Calculated properties

r²SCAN on r²SCAN+rVV10 geometries run on clean NiSi(010) surface (indexed in Pnma with b as the shortest axis), surface Ni atom (bonded to 5 Si, and to N of the adsorbate; 1.7 Å below the adsorbate-free surface's top heavy atom) beside reacted NO (split into N (on Ni and Si) and O (on Si)), adsorbed at an areal density of 0.89/nm² (remark: the thin slab distorts; the surface is metastable, as it has a lower form; other products may be lower) finished: Bader charge on Ni in the ground state = -0.46 e, atoms-in-molecules (AIM) charge on Ni with the core vacancy present and its charge counted = -0.05 e
r²SCAN on r²SCAN+rVV10 geometries run on pristine NiAl(110), surface Ni atom (bonded to 6 Al and 4 Ni, and to Cl of the adsorbate; 0.2 Å below the adsorbate-free surface's top heavy atom; one of 2 alike) beside reacted SiCl4 (split into Cl3Si (on Al and Ni) and Cl (on Al and Ni)), adsorbed at an areal density of 1.08/nm² (remark: other products may be lower) finished: Bader charge on Ni in the ground state = -1.40 e, atoms-in-molecules (AIM) charge on Ni with the core vacancy present and its charge counted = -0.62 e
r²SCAN run on MoN (Pnma), Ni migration by the vacancy mechanism, on Mo's site, paired with a vacancy of Mo, axes b < c < a finished: q_Bader(Ni) at the transition state = 0.61 e, Ni magnetic moment at the saddle point = 0.33 Bohr magnetons, saddle-point relaxation volume = -3.7 Å3, minimum Ni-N distance at the transition state = 1.99 Å, minimum Ni-Mo distance at the transition state = 2.45 Å
r²SCAN run on Ta (Im-3m), nickel interstitial migration finished: Bader charge of Ni in the lowest-energy configuration = -1.28 e, magnetic moment of Ni in the lowest-energy state = 0.0 Bohr magnetons, defect-induced volume change upon relaxation, lowest-energy state = 17.1 Å3, nearest nickel-tantalum separation in the lowest-energy state = 2.20 Å
r²SCAN+rVV10 run on one Ni atom on free-standing monolayer 1H-MoS2 with O in place of one S of the upper face, where it lands from below finished: atoms-in-molecules (AIM) charge on Ni = 0.42 e, Hirshfeld moment on Ni = 0.00 Bohr magnetons, net spin moment = 0 Bohr magnetons, r_min(Ni–S) = 2.10 Å, r_min(Ni–Mo) = 2.52 Å
r²SCAN+rVV10 run on one Ni adatom on freestanding monolayer h-BN with a single V_B, in-plane lattice expanded by 6% biaxially, as adsorbed finished: atoms-in-molecules (AIM) charge on Ni = 1.09 e, Hirshfeld moment on Ni = 0.77 Bohr magnetons, net spin moment = 1 Bohr magnetons, r_min(Ni–N) = 1.81 Å
r²SCAN+rVV10 run on one Ni atom on a substrate-free 1H-MoTe2 single layer with an isolated Te vacancy in the upper atomic plane of Te, adsorption site on approach from below finished: atoms-in-molecules (AIM) charge on Ni = -0.27 e, Hirshfeld moment on Ni = 0.00 Bohr magnetons, net spin moment = 0 Bohr magnetons, r_min(Ni–Mo) = 2.35 Å, r_min(Ni–Te) = 2.47 Å
PBEsol run on Fe (Im-3m), cleavage through a sheet of Ni on Fe sites in the (110) plane, Ni coverage 4.55 atoms nm⁻² or 1 per 4 primitive 1×1 cells, no net cell charge, cleavage through a 1.97 Å interlayer gap, Ni on the relaxed free surface after separation finished: partial charge on nickel from Bader analysis = -0.36 e, shortest nickel-iron distance = 2.36 Å, Ni height above the topmost host atom = -0.12 Å, atomic magnetic moment of nickel = 0.84 Bohr magnetons
r²SCAN on r²SCAN+rVV10 geometries run on gaseous bis(acetylacetonato)nickel (Ni(acac)2), Ni atom (bonded to 4 O), isolated gas-phase molecule finished: Bader charge on Ni in the ground state = 1.06 e, atoms-in-molecules (AIM) charge on Ni with the core vacancy present and its charge counted = 1.12 e
r²SCAN+rVV10 run on one Ni atom on free-standing monolayer 1T-HfSe2 with one Se vacancy in the upper face, where it lands from above finished: atoms-in-molecules (AIM) charge on Ni = -0.70 e, Hirshfeld moment on Ni = 0.00 Bohr magnetons, net spin moment = 0 Bohr magnetons, r_min(Ni–Hf) = 2.56 Å
r²SCAN run on Ag (Fm-3m), Ni on Ag's site at the top of the slip by 1/6[11-2] on (111) finished: net atomic charge of Ni from Bader analysis, site nearest the fault plane = 0.05 e, nearest-neighbour distance of Ni at the site closest to the fault plane = 2.762 Å, Bader charge on Ni in the bulk-like region far from the fault = 0.06 e, dNN(Ni) far from the fault = 2.837 Å, relaxation volume at a bulk-like site far from the fault plane = -7.1 Å3
r²SCAN run on MoSi2 (I4/mmm), nickel diffusion by exchange with a vacancy, replacing molybdenum, with a molybdenum-site vacancy as its partner finished: Bader charge of Ni in the lowest-energy configuration = -0.22 e, magnetic moment of Ni in the lowest-energy state = 0.0 Bohr magnetons, defect-induced volume change upon relaxation, lowest-energy state = -5.3 Å3, nearest nickel-silicon separation in the lowest-energy state = 2.42 Å, nearest nickel-molybdenum separation in the lowest-energy state = 3.05 Å
r²SCAN run on Mo (Im-3m), Ni migration by the vacancy mechanism, on Mo's site, paired with a vacancy of Mo finished: q_Bader(Ni) at the transition state = -0.53 e, Ni magnetic moment at the saddle point = 0.0 Bohr magnetons, saddle-point relaxation volume = -10.8 Å3, minimum Ni-Mo distance at the transition state = 2.61 Å
r²SCAN run on Si2W (I4/mmm), silicon-site nickel (NiSi) finished: partial charge on nickel from Bader analysis = -0.33 e, atomic magnetic moment of nickel = 0.36 Bohr magnetons, defect relaxation volume = 0.0 Å3, shortest nickel-silicon distance = 2.44 Å, shortest nickel-tungsten distance = 2.66 Å
r²SCAN run on CTa2 (P-3m1), nickel interstitial migration finished: q_Bader(Ni) at the transition state = -0.71 e, Ni magnetic moment at the saddle point = 0.0 Bohr magnetons, saddle-point relaxation volume = 16.1 Å3, minimum Ni-C distance at the transition state = 1.87 Å, minimum Ni-Ta distance at the transition state = 2.11 Å
r²SCAN run on Cu (Fm-3m), Ni on Cu's site at the intrinsic stacking fault on (111) finished: net atomic charge of Ni from Bader analysis, site nearest the fault plane = -0.08 e, nearest-neighbour distance of Ni at the site closest to the fault plane = 2.517 Å, Bader charge on Ni in the bulk-like region far from the fault = -0.08 e, dNN(Ni) far from the fault = 2.516 Å, relaxation volume at a bulk-like site far from the fault plane = -1.3 Å3
r²SCAN+rVV10 run on one nickel atom on free-standing monolayer 1H-WSe2 with oxygen in place of one selenium of the upper face, where the adatom comes to rest after approaching the upper face finished: atoms-in-molecules (AIM) charge on Ni = 0.34 e, Hirshfeld moment on Ni = 0.00 Bohr magnetons, net spin moment = 0 Bohr magnetons, r_min(Ni–O) = 2.02 Å, r_min(Ni–Se) = 2.23 Å, r_min(Ni–W) = 2.40 Å
r²SCAN run on excess Ni atom in non-crystalline SiO2, net charge +1, mean of the cells (remark: a learned potential made the glass) finished: Bader charge of Ni at the start of migration = 0.76 e, total magnetic moment in the initial state of migration = 1 Bohr magnetons, nearest-neighbour distance of Ni in the initial state of migration = 2.03 Å, strain energy of the glass in the initial state of migration = 0.58 eV